Calculated properties

rev-vdW-DF2 run on trigonal As1 N1 Pb1 V1 in P3m1 finished: density of states within about 0.2 eV of the Fermi level = 0.536 states/eV per atom, mean Fermi velocity = 5.417 10⁵ m/s, spin polarisation near the Fermi level = 13.22 %, largest spin moment on one atom = 1.043 μB
r2SCAN+rVV10 run on zinc-blende NbN finished: density of states within about 0.2 eV of the Fermi level = 0.659 states/eV per atom
DFT (r2SCAN) run on cubic Bi1 Na1 Nb1 O6 Sn1 in F-43m finished: density of states within about 0.2 eV of the Fermi level = 0.168 states/eV per atom
vdW-DF-cx run on β-Sn in I41/amd finished: density of states within about 0.2 eV of the Fermi level = 0.473 states/eV per atom, mean Fermi velocity = 12.78 10⁵ m/s
DFT (LDA) run on Re2SSe3 in P3m1 finished: density of states within about 0.2 eV of the Fermi level = 0.673 states/eV per atom
DFT-PBEsol run on cubic C1 Ga1 Sc3 in Pm-3m, lattice fixed to that of Sc3SnC (remark: doubtful) finished: density of states within about 0.2 eV of the Fermi level = 0.172 states/eV per atom
DFT-PBE run on A15 Ti3Ir in Pm-3n finished: density of states within about 0.2 eV of the Fermi level = 1.396 states/eV per atom
DFT (r2SCAN) run on hexagonal Ag2 P1 in P6/mmm finished: density of states within about 0.2 eV of the Fermi level = 0.358 states/eV per atom, mean Fermi velocity = 7.839 10⁵ m/s
GFN1-xTB (tight binding) run on rhombohedral C6 Ge1 Si3 in R3m finished: density of states within about 0.2 eV of the Fermi level = 0.161 states/eV per atom
DFT-PBEsol run on monoclinic As2 Br2 Mn1 V1 in Pm, applied [010]–[001] shear of +1.5% (remark: doubtful) finished: density of states within about 0.2 eV of the Fermi level = 0.421 states/eV per atom, spin polarisation near the Fermi level = 7.59 %
DFT-PBEsol run on tetragonal Ir1 Ni1 in P4/mmm, lattice fixed to that of CoNi (remark: doubtful) finished: density of states within about 0.2 eV of the Fermi level = 1.003 states/eV per atom, mean Fermi velocity = 4.376 10⁵ m/s
rVV10 run on orthorhombic N4 Nb1 Ta1 Ti2 in Pmm2, lattice fixed to that of Zr2TaNbN4 finished: density of states within about 0.2 eV of the Fermi level = 0.497 states/eV per atom
RPBE run on rhombohedral Sn1 Te2 Zn1 in R-3m finished: density of states within about 0.2 eV of the Fermi level = 0.241 states/eV per atom, mean Fermi velocity = 6.283 10⁵ m/s, shear modulus (Hill average) = 19.25 GPa, Young's modulus (Hill average) = 50.81 GPa, elastic constant C11 = 68.57 GPa, elastic constant C12 = 37.41 GPa
rSCAN run on monoclinic As4 Fe3 Ni1 in Pm (remark: doubtful) finished: density of states within about 0.2 eV of the Fermi level = 0.383 states/eV per atom
DFT-PBEsol run on rhombohedral C1 Hf1 N1 Zr1 in R3m, under biaxial strain of -3.6% in the (10-10) plane, other dimensions fixed finished: density of states within about 0.2 eV of the Fermi level = 0.231 states/eV per atom, mean Fermi velocity = 8.787 10⁵ m/s, energy relative to the unstrained cell = 69.21 meV/atom, mean in-plane stress, positive in tension = -27.66 GPa
LDA (VWN) run on orthorhombic Co1 La1 Mn1 in Imma, (001) in-plane biaxial strain of -3% finished: density of states within about 0.2 eV of the Fermi level = 0.977 states/eV per atom, spin polarisation near the Fermi level = -14.53 %, largest spin moment on one atom = 2.547 μB
DFT-PBE run on orthorhombic Ca1 Fe1 O1 S1 in Cmcm finished: density of states within about 0.2 eV of the Fermi level = 0.603 states/eV per atom
PBE+D3(BJ) run on trigonal Os2 Se3 Te1 in P3m1 finished: density of states within about 0.2 eV of the Fermi level = 0.738 states/eV per atom
LAK run on monoclinic Ag1 Cu3 Ni2 in Pm, (001) in-plane biaxial strain of +2.4% finished: density of states within about 0.2 eV of the Fermi level = 0.602 states/eV per atom
WC run on tetragonal Se5 V2 in I4/mmm, 1.5 GPa finished: density of states within about 0.2 eV of the Fermi level = 0.711 states/eV per atom
DFT (LDA) run on orthorhombic As1 Nb2 P1 in Imm2 (remark: doubtful) finished: density of states within about 0.2 eV of the Fermi level = 0.186 states/eV per atom
DFT-PBEsol run on HfZrCrN3 in P3m1 (remark: not the ground state) finished: density of states within about 0.2 eV of the Fermi level = 0.323 states/eV per atom, spin polarisation near the Fermi level = -7.50 %, largest spin moment on one atom = 1.934 μB
DFT-PBEsol run on rhombohedral Ag1 Ga1 O1 Te1 in R3m, 2 GPa finished: density of states within about 0.2 eV of the Fermi level = 0.302 states/eV per atom
rSCAN run on hexagonal Br1 Mg2 Mo1 N2 in P-6m2, lattice fixed to that of Mg2MoN2Cl (remark: doubtful) finished: density of states within about 0.2 eV of the Fermi level = 0.372 states/eV per atom
TPSS run on CsCl-type RuAl, (111) in-plane biaxial strain of -1.5% finished: density of states within about 0.2 eV of the Fermi level = 0.758 states/eV per atom, mean Fermi velocity = 5.719 10⁵ m/s
DFT-PBEsol run on rhombohedral Al1 In1 in R-3m, 4 GPa finished: density of states within about 0.2 eV of the Fermi level = 0.418 states/eV per atom, mean Fermi velocity = 13.93 10⁵ m/s
revTPSS run on HfTi2MoN4 in P3m1, at 4.5 GPa finished: density of states within about 0.2 eV of the Fermi level = 0.557 states/eV per atom
DFT (LDA) run on RuCoSi4 in R-3m, at 5 GPa finished: density of states within about 0.2 eV of the Fermi level = 0.342 states/eV per atom
DFT-PBE run on tetragonal Se4 Ti1 Zr1 in P-4m2, 2 GPa (remark: doubtful) finished: density of states within about 0.2 eV of the Fermi level = 0.117 states/eV per atom
DFT-PBEsol run on cubic Er1 Ga3 in Pm-3m, 5 GPa finished: density of states within about 0.2 eV of the Fermi level = 2.256 states/eV per atom, mean Fermi velocity = 1.278 10⁵ m/s, spin polarisation near the Fermi level = -86.87 %, largest spin moment on one atom = 2.509 μB
DFT-PBE run on cubic Al1 Nb6 Sb1 in Pm-3, +0.5% uniaxial deformation along [111] finished: density of states within about 0.2 eV of the Fermi level = 1.386 states/eV per atom, energy relative to the unstrained cell = 0.092 meV/atom, uniaxial stress, positive in tension = 0.501 GPa
DFT-PBE run on orthorhombic Hf4 W3 in Imm2 finished: density of states within about 0.2 eV of the Fermi level = 1.113 states/eV per atom